Computed values

| Formula | Space group | System | Theory | Remark | Result |
|---|---|---|---|---|---|
| non-crystalline In–Ga–Zn oxide with [In]:[Ga]:[Zn] = 3:1:1 | - | In atom (with a share of the trapped electrons; neighbours O at 2.05, 2.14, 2.26 and 2.26 Å; nearest metal In at 3.01 Å; 1.89 Å from the defect) at an O vacancy (charge 0; the missing O was bonded to 3 In; nearest metals In at 1.7 Å, In at 1.9 Å, In at 2.0 Å, In at 3.6 Å and Zn at 3.7 Å) | DFT (r2SCAN) | a learned potential made the glass | gain of s electrons in the atom's sphere (relative to the same atom without the defect) 0.07 |
| β-gallium sesquioxide | - | Fe–Zr complex (Fe$_{Ga}$–Zr$_{Ga}$), in its lowest form at each charge | DFT (r2SCAN) | not checked against measurements | relaxation volume (charge 0) 12.5 Å³ |
| monoclinic hafnium(IV) oxide | P2$_{1}$/c, no. 14 | Nb–H complex (Nb$_{Hf}$–H$_{i}$), in its lowest form at each charge | hybrid DFT (HSE06) | the supercell may bias an open shell's anisotropy; not checked against measurements | lowest principal value of the elastic dipole (positive if it expands the crystal) (charge +1, Fermi level at the valence band top) -4.0 eV; middle principal value of the elastic dipole (positive if it expands the crystal) (charge +1, Fermi level at the valence band top) -1.4 eV; highest principal value of the elastic dipole (positive if it expands the crystal) (charge +1, Fermi level at the valence band top) 2.5 eV |
| hydroxylated bixbyite In2O3(111), with 3.4 bridging OH per nm² | - | C atom (in C2H6GaO; bonded to 3 H and C) of the adsorbed product of the step O-GaEt2* + H2O → O-GaEt(OH)* + C2H6 (earlier: GaEt3 binds at O-H and loses Et as C2H6), coverage 0.56 per nm² | r2SCAN on r2SCAN+rVV10 geometries | the product may have lower forms | Bader charge of C (ground state) 0.04 e; Bader charge of C (with the core hole, counting its charge) -1.08 e; adsorbate's gain of Bader electrons with the core hole (which overstates the charge transfer) 0.13 |
| hydroxylated m-ZrO$_{2}$($\bar{1}$11) slab carrying 4.5 bridging OH groups per square nanometre | - | reaction O-H* + Zr(OtBu)4 → O-Zr(OtBu)3* + tBuOH (first ligand exchange), 1.33 nm² cell | rev-vdW-DF2//r2SCAN+rVV10 | not checked against measurements; includes a rearrangement of the surface | adsorption energy before reaction (negative if bound) -2.17 eV |
| homogeneous gas-phase protolytic reaction between Al(CH$_{3}$O)(CH$_{3}$)Cl and CH$_{3}$OH producing Al(CH$_{3}$O)$_{2}$Cl and CH$_{4}$ | - | - | ωB97X-D3(BJ) | - | reaction entropy at 298 K and 1 bar -33.9 J/(mol K); zero-point contribution to the reaction enthalpy 0.1 kJ/mol |
| clean (110) surface of tantalum | - | O atom (in C5H12AlO; bonded to C and Al, and to 2 Ta of the surface) of reacted AlMe2(OiPr) (split into C5H12AlO (on Ta) and H (on Ta)), coverage 0.81 per nm² | r2SCAN on r2SCAN+rVV10 geometries | other products may be lower | Bader charge of O (ground state) -1.37 e; Bader charge of O (with the core hole, counting its charge) -0.85 e; adsorbate's gain of Bader electrons with the core hole (which overstates the charge transfer) 0.60 |
| amorphous Ga-Zn oxide (Ga:Zn = 2:1) | - | Ga atom (neighbours O at 1.82, 1.87 and 1.88 Å; H at 1.54 Å; nearest metal Ga at 2.72 Å; 1.54 Å from the defect) at an O vacancy with one H 3.5 Å away (charge -1; as H on metal; the missing O was bonded to 2 Ga and 1 Zn; the metals nearest to the vacant site are Ga at 1.3 Å, Ga at 1.8 Å, Zn at 2.1 Å, Ga at 3.2 Å and Ga at 3.5 Å) | r2SCAN ΔSCF | not checked against measurements; a learned potential made the glass; metals trap two of the electrons; without the cell's charged background, about 0.2 eV higher per unit of positive charge | core-level Ga 2p binding-energy shift (relative to its element's mean in the defect-free film) -0.45 eV |
| the gas-phase dissociative ionization e⁻ + PhPO3H2 → Ph⁺ + PO(OH)2 + 2 e⁻ | - | parent molecule: phenylphosphonic acid | CCSD(T)//ωB97X-D3(BJ) | not checked against measurements | thermochemical threshold energy at 0 K 12.65 eV |
| gaseous CH3Cl | - | name: chloromethane | binary-encounter-Bethe (BEB) theory on G0W0 levels//ωB97X-D3(BJ) | not checked against measurements | total electron-impact ionization cross section at 100 eV 6.40 Å²; total electron-impact ionization cross section at 200 eV 4.96 Å²; total electron-impact ionization cross section at 500 eV 2.85 Å²; total electron-impact ionization cross section at 1000 eV 1.71 Å² |
| the reaction RuH(PF3)2* → RuH(PF3)* + PF3* on Al/Ru-terminated RuAl(110) | - | - | harmonic transition-state theory on r2SCAN+rVV10//rev-vdW-DF2 | the same calculation in rev-vdW-DF2 missed its lab check on barriers; a ligand is bound by another atom than usual; the slab's lower magnetic state isn't used | log10 of the backward rate constant in s⁻¹ (300 °C, per site at unit coverages) 2.6 |
| surface reaction Mo(NH$_{3}$)(PF$_{3}$)$_{4}$(ads) → Mo(NH$_{2}$)(PF$_{3}$)$_{4}$(ads) + H(ads) on the Mo/N-terminated (001) plane of β-Mo$_{2}$N | - | - | harmonic transition-state theory on rev-vdW-DF2 | this method missed its lab check on barriers | log10 of the forward rate constant in s⁻¹ (200 °C) 7.0; log10 of the forward rate constant in s⁻¹ (300 °C) 7.9; log10 of the forward rate constant in s⁻¹ (400 °C) 8.6; log10 of the backward rate constant in s⁻¹ (300 °C, per site at unit coverages) -7.8 |
| a-In-Zn-O (cation ratio In:Zn = 1:2) | - | 14 O atoms (those within 4 Å of the defect) at an O vacancy holding one H (charge -1; as H on metal; the missing O was bonded to 2 In and 2 Zn; nearest metals Zn at 1.9 Å, In at 1.9 Å, Zn at 2.4 Å, In at 2.6 Å and Zn at 3.0 Å) | DFT (r2SCAN) | not checked against measurements; a learned potential made the glass; it may ionize in a larger cell; metals trap two of the electrons, and in HSE06 such forms are almost never as stable as charge +1; without the cell's charged background, about 0.2 eV higher per unit of positive charge | mean initial-state O 1s binding-energy shift (relative to the same atoms without the defect) -0.05 eV |
| initially bare TaN(100) in its cubic phase, after O-for-N substitution of 5.2 N per nm² at 2 O per N | - | removal of one surface atom as NO(g), 0.77 nm² cell | rev-vdW-DF2//r2SCAN+rVV10 | not checked against measurements; a rebuilt layer, which a real surface needn't reach; an upper bound; r2SCAN+rVV10's magnetism here may be an artefact; the slab may be too thin; the starting surface has a lower form | removal energy (at the easiest site found, with any ligands taken from the surface) 8.38 eV |
| GeSi$_{3}$ | P$\bar{4}$m2, no. 115 | Mg-for-Si substitution (Mg$_{Si}$), an ordered alloy, on the 2g site with 2 Si + 2 Ge neighbours at a mean 2.38 Å | hybrid DFT (HSE06) | this charge state isn't settled | distance from the Mg atom to its nearest neighbour, Si (charge +1) 2.48 Å; displacement of the Mg atom from the lattice site (charge +1) 0.10 Å |
| α-cristobalite SiO$_{2}$(101) at a hydroxyl coverage of 4.9 nm⁻² (one OH per silanol Si) | - | reaction O-SiH3* + OH → O-SiH2* + H2O (hydrogen abstraction by a radical; following O-H* + SiH3(NiPr2) → O-SiH3* + HNiPr2; the grafted Si is bonded to one O of the surface), 1.63 nm² cell | r2SCAN+rVV10 | - | highest occupied level of the slab (before the step, relative to vacuum) -8.12 eV; lowest unoccupied level of the slab (before the step, relative to vacuum) -1.52 eV; highest occupied level of the slab (after the step, with any gaseous product gone, relative to vacuum) -5.50 eV; lowest unoccupied level of the slab (after the step, with any gaseous product gone, relative to vacuum) -2.94 eV |
| nickel monosilicide | Pnma, no. 62 | Ge-for-Si substitution (Ge$_{Si}$), MnP type structure, 96-site supercell | DFT (r2SCAN) | not checked against measurements | site preference energy (by which it's more stable than Ge on Ni's site, in the Si-rich limit) 2.34 eV; site preference energy (by which it's more stable than interstitial Ge, in the Si-rich limit) 3.19 eV |
| AlN (0001) face with adsorbed fluorine (F/top-layer Al atomic ratio = 0.75) | - | Br atom (bonded to Al of the surface; accepting an H bond from F) of reacted HBr (split into Br (on Al) and H (on F)), coverage 1.00 per nm² | PBEsol ΔSCF on r2SCAN+rVV10 geometries | not checked against measurements; the slab has an unscreened polarization field; other products may be lower | core-level Br 3d5/2 binding-energy shift (relative to Br bonded to H in gaseous HBr) -1.50 eV |
| beta-trisilicon tetranitride | - | Pt-for-Si substitution (Pt$_{Si}$), charge -2 | DFT (r2SCAN) | such values missed their lab check; the ground state's spin is unsure; the frozen core may make Si's shifts 10 to 20% too large | initial-state Si 2p binding-energy shift from the perfect crystal (one atom 3.3 Å from the defect's centre, the higher in value of 2 sorts there) -1.33 eV; initial-state Si 2p binding-energy shift from the perfect crystal (one atom 3.4 Å from the defect's centre) -1.68 eV |
| gas-phase reaction Ir(acac)(COD) + SiH$_{2}$Cl$_{2}$ → IrH(SiHCl$_{2}$)(acac)(COD) | - | acac: acetylacetonate, cod: 1,5-cyclooctadiene | transition-state theory with Eckart tunneling on ωB97M-V//ωB97X-D3(BJ) | this method missed its lab check on rates; overstated, as the saddle lies below the reactants; may be far slower at low pressure | log10 of the reaction probability per collision (100 °C, high-pressure limit) -6.9; log10 of the reaction probability per collision (200 °C, high-pressure limit) -6.8; log10 of the reaction probability per collision (300 °C, high-pressure limit) -6.8; log10 of the reaction probability per collision (400 °C, high-pressure limit) -6.7 |
| CH$_{3}$CH(CH$_{2}$)CH$_{3}$* → CH$_{3}$C(CH$_{2}$)CH$_{3}$* + H* step on the (101) face of Al/Cu-terminated θ-CuAl$_{2}$ | - | - | harmonic transition-state theory on RPBE//rev-vdW-DF2 | - | log10 of the forward rate constant in s⁻¹ (200 °C) 1.5; log10 of the forward rate constant in s⁻¹ (300 °C) 3.4; log10 of the forward rate constant in s⁻¹ (400 °C) 4.8; log10 of the backward rate constant in s⁻¹ (300 °C, per site at unit coverages) 6.4 |
| SnO$_{2}$ (tetragonal, P42/mnm) with 1.04% I occupancy of the O site (5.7×10²⁰ cm⁻³) | - | periodic array of neutral dopants, at the undoped r2SCAN lattice, site symmetry m | DFT (r2SCAN) | not checked against measurements; another form is close in energy, and other methods may prefer it | change from spin-orbit coupling in the Fermi level's depth in the band (undoped host with as many electrons in rigid bands) -0.001 eV |
| SiH(CH$_{3}$)$_{3}$* dissociation into SiH(CH$_{3}$)$_{2}$* and CH$_{3}$* on I-precovered Mo(110) (5.3 I/nm²) | - | 1.12 nm² cell | rev-vdW-DF2 | this method missed its lab check on clean surfaces' barriers; the barrier may be too high, as the path starts above the reactants' lowest state; the layer rearranges into a higher form than its reference, and a lower one may exist; only an estimate, as no saddle converged | activation barrier from the adsorbed reactant 1.10 eV; energy of the transition state relative to the gas-phase reactant 0.77 eV; energy of the transition state less that on the clean surface, both relative to the gas 0.52 eV |
| substitutionally Ru-doped Σ5 (310)[001] symmetric tilt GB in fcc Cu | - | one Ru atom per 0.20 nm² of boundary, pulled along its normal at 0 K with the lateral lattice held, 40-site bicrystal 3.6 Å across at its narrowest with boundaries 12 Å apart, strain counted from the clean bicrystal's length, tension positive | DFT (r2SCAN) | - | normal stress (at 16.5% strain) 18.4 GPa; normal stress (at 17.25% strain) 18.7 GPa; normal stress (at 18% strain) 14.3 GPa |
| the aqueous cleavage of the Si-O bond of Si(CH2CH2CF3)(OH)2-OSiH3 (a cluster model of a low-k film or a silane's monolayer) by HF with H3O⁺ | - | 3 further explicit waters, etchant at 1 mol/L, its parts already together, associative path | PBE0-D3(BJ)/SMD//B3LYP-D4 | this method missed its lab check | Gibbs energy barrier at 25 °C (largest rise from the reactants or any minimum reached first) 75.3 kJ/mol; log10 of the Eyring rate per bond in s⁻¹ (25 °C, 1 mol/L of preassociated etchant) -0.4 |
| an N dangling bond (backed by three Ga) with added F near the interface of SiO2 on the polar faces of Al0.25Ga0.75N | - | 1.1 Å into the Al0.25Ga0.75N from interface 2, the N face, (000-1), of Al0.25Ga0.75N against SiO2 | HISS | one site in one model; the site was built around H, so may be tight; a lower structure may be missing; not checked against measurements | passivation reaction energy (negative if exothermic) exchanging atoms with F2 molecules (Fermi level at mid-gap of Al0.25Ga0.75N) -1.18 eV; passivation reaction energy (negative if exothermic) from HF, releasing 1/2 H2 (Fermi level at mid-gap of Al0.25Ga0.75N) 1.86 eV |
| antiferrodistortive strontium titanium trioxide | - | Au-for-Ti substitution (Au$_{Ti}$), charge 0, spin 1/2, about C1 symmetry, nucleus: Au with 6 O at 1.98 to 2.15 Å, part of the defect and with the most spin | DD-PBE0 on HSE06 geometries | this charge is never the stable one; some of the distortion may be the host's own | net spin on the atom (in its Voronoi cell) 0.419 electrons |
| clean (111) surface of nickel | - | Ti atom (in C6H18N3Ti; bonded to 3 N, and to 2 Ni of the surface) of the adsorbed product of the step Ti(NMe2)4 → Ti(NMe2)3* + NMe2*, coverage 1.20 per nm² | r2SCAN ΔSCF on r2SCAN+rVV10 geometries | its lab check passed, but had no case like this; its calibration, in a metal, may not carry over; the product may have lower forms; less sure for a transition metal in a compound | core-level Ti 2p3/2 binding energy (from the Fermi level, calibrated to one measured line) 454.74 eV |
| parallel bilayer of WSi$_{2}$N$_{4}$ sliding from AbBcBbA BcCaCcB to AbBcBbA CaAbAaC stacking | - | at +2% biaxial strain, sites lettered from the bottom, anions in capitals | DFT (LDA) | not checked against measurements | energy of a shear domain wall (Frenkel-Kontorova model) 1.584 eV/nm; energy of a tensile domain wall (Frenkel-Kontorova model) 2.601 eV/nm; width of a tensile domain wall (Frenkel-Kontorova model) 11.80 nm |
| elemental silicon | - | Au–Se complex (Au$_{Si}$–Se$_{Si}$), charge +1, spin 1, about C3v symmetry, nucleus: Si with 4 Si at 2.35 to 2.36 Å, 5.92 Å from the atom with the most spin, mean of 6 alike | hybrid DFT (HSE06) | the ground state is unsure; the isotropic part lacks core polarization | principal ²⁹Si hyperfine value (smallest in size) -8.43 MHz; principal ²⁹Si hyperfine value (middle in size) -8.73 MHz; principal ²⁹Si hyperfine value (largest in size) -15.6 MHz |
| gas-phase dissociative ionization e⁻ + Ti(NHtBu)(OMe)3 → Ti(NHtBu)(OMe)2⁺ + OCH3 + 2 e⁻ | - | - | PBE0-D3(BJ)//ωB97X-D3(BJ) | not checked against measurements | thermochemical threshold energy at 0 K 10.11 eV |
| bare CoSi2(111), ending in a Si-Co-Si trilayer | - | ordered monolayer of the carboxylic acid C5H10O2 (R-COOH → RCOO* + ½ H2, R = butyl), 4.1 molecules per nm², 2 per cell | rev-vdW-DF2 | this kind of calculation missed its lab check; such changes were mostly too negative | change in work function on coating -2.56 eV |